At the DFT-PBEsol level, randomly distributed Al_Si substitutional defects in NiSi (nickel monosilicide) (Pnma) (6% of Si sites, equivalent to 3.1 per 100 total lattice sites) shows a minimum interatomic distance r_min for Al-Al pairs of 2.73 Å, a minimum Al–Si nearest-neighbor distance of 2.63 Å, a minimum Al–Ni nearest-neighbor distance of 2.34 Å, a minimum interatomic distance r_min for Si-Si pairs of 2.58 Å, a minimum Si–Ni nearest-neighbor distance of 2.23 Å and a minimum interatomic distance r_min for Ni-Ni pairs of 2.57 Å.